r²SCAN with HSE06 band edges gives the point defect Cl_O in tritin tetraoxide (Sn3O4) (No. 135) (8g site at (0.33, 0.83, 0.25)) (remark: further charges may be stable) a transition level above valence band (+1/-1) of 1.74 eV and a transition level below conduction band (+1/-1) of 0.61 eV.

DD-RSH-CAM gives the point defect Li_Zn in SSe4Zn5 (No. 160) (3a (0, 0, 0)) (remark: further charges may be stable) a transition level above valence band (+1/-1) of 0.12 eV and a transition level below conduction band (+1/-1) of 2.96 eV.

HSE gives the point defect In_Cd in Cd4STe3 (No. 25) (1a (0, 0, 0)) a transition level above valence band (+1/0) of 1.34 eV and a transition level below conduction band (+1/0) of 0.01 eV.

HSE predicts that interstitial vanadium in tetragonal scheelite bismuth orthovanadate (No. 88) has a transition level above valence band (+5/+4) of 1.17 eV, a transition level below conduction band (+5/+4) of 2.12 eV, a transition level above valence band (+4/+3) of 1.25 eV, a transition level below conduction band (+4/+3) of 2.04 eV, a transition level above valence band (+3/+2) of 1.91 eV and a transition level below conduction band (+3/+2) of 1.38 eV.

HSE predicts that F on Se's site in SrCu2GeSe4 (Ama2) (site 4b at 0.25 0.05 0.25) has a transition level above valence band (+1/-1) of 1.00 eV and a transition level below conduction band (+1/-1) of 0.70 eV.

HSE predicts that Ca on Ga's site next to Fe on Ga's site in wurtzite GaN (P63mc) has a transition level above valence band (+1/0) of 0.08 eV, a transition level below conduction band (+1/0) of 3.11 eV, a transition level above valence band (0/-1) of 0.76 eV and a transition level below conduction band (0/-1) of 2.44 eV.

r²SCAN+rVV10 with HSE06 band edges gives the point defect V_Se in Cd2MgSe4Zn (No. 82) (remark: further charges may be stable) a transition level above valence band (+2/0) of 1.07 eV and a transition level below conduction band (+2/0) of 1.16 eV.

DD-RSH-CAM predicts that interstitial Te in Sc2TeSe2 (Immm) has a transition level above valence band (0/-1) of 1.43 eV and a transition level below conduction band (0/-1) of 0.08 eV.

HSE gives La on Ba's site in Ba6SnNb4O18 (R-3m) (site 6c at 0 0 0.09) (remark: further charges may be stable) a transition level above valence band (+1/0) of 4.06 eV and a transition level below conduction band (+1/0) of 0.71 eV.

r²SCAN+rVV10 with HSE06 band edges predicts that Bi vacancy in Rb3Ac2BiS6 (C2/m) has a transition level above valence band (+3/+1) of 0.56 eV, a transition level below conduction band (+3/+1) of 3.20 eV, a transition level above valence band (+1/-2) of 1.09 eV, a transition level below conduction band (+1/-2) of 2.67 eV, a transition level above valence band (-2/-3) of 1.42 eV and a transition level below conduction band (-2/-3) of 2.34 eV.

r²SCAN with HSE06 band edges gives the point defect Be_i in alpha-beryllia (remark: further charges may be stable) a transition level above valence band (+2/+1) of 6.43 eV, a transition level below conduction band (+2/+1) of 3.15 eV, a transition level above valence band (+1/0) of 6.70 eV and a transition level below conduction band (+1/0) of 2.88 eV.

DD-RSH-CAM predicts that the point defect V_F in Ba3F10Hf (No. 63) (8f (0, 0.4, 0.04)) has a transition level above valence band (+1/0) of 10.32 eV, a transition level below conduction band (+1/0) of 2.24 eV, a transition level above valence band (0/-1) of 11.22 eV and a transition level below conduction band (0/-1) of 1.33 eV.

r²SCAN with HSE06 band edges gives the point defect Si_i in C-type scandium(III) oxide a transition level above valence band (-1/-2) of 5.00 eV and a transition level below conduction band (-1/-2) of 0.69 eV.

HSE predicts that the Sc_Hf-Ta_Hf complex in hafnium dioxide (HfO2) (No. 29) (remark: some electrons of Sc_Hf–Ta_Hf(-4) may be the host's own) has a transition level above valence band (-2/-4) of 5.43 eV and a transition level below conduction band (-2/-4) of 0.66 eV.

HSE predicts that V on Na's site in Na3AgO2 (Ibam) (site 8g at 0 0.26 0.25) (remark: further charges may be stable) has a transition level above valence band (+2/0) of 1.94 eV, a transition level below conduction band (+2/0) of 0.34 eV, a transition level above valence band (0/-2) of 2.25 eV and a transition level below conduction band (0/-2) of 0.02 eV.

HSE gives the point defect V_O in BZO (BaZrO3) (No. 140) (4a (0, 0, 0.25)) (remark: further charges may be stable) a transition level above valence band (+2/+1) of 3.39 eV, a transition level below conduction band (+2/+1) of 1.31 eV, a transition level above valence band (+1/0) of 4.19 eV and a transition level below conduction band (+1/0) of 0.51 eV.